Simulation summary

We ran MACE-MPA-0 (machine-learned potential) on ZrCu2Al intermetallic (space group Fm-3m, No. 225) (with the lattice vectors of ZrCu2Cd) and found that its bulk modulus is 91 GPa.

When CdHgSTe (space group R3m, No. 160) is calculated with SevenNet-0 (machine-learned potential), the bulk modulus is 37 GPa.

We ran MACE-MPA-0 (machine-learned potential) on Nb2TiCN2 (space group P-3m1, No. 164) and found that its bulk modulus is 297 GPa.

We ran PBEsol on SnGe (tin germanide) (space group F-43m, No. 216) and found that its bulk modulus is 52 GPa.